Computed values

RbICl6 (R-3m, rhombohedral) by HLE16 → strong-absorption edge at α = 10 × 10⁴ cm⁻¹ 2.279 eV, R(589 nm) 25.50 %, refractive index at 589 nm 3.039, extinction coefficient k at 589 nm 0.052, refractive index at 193 nm 0.908, extinction coefficient k at 193 nm 0.000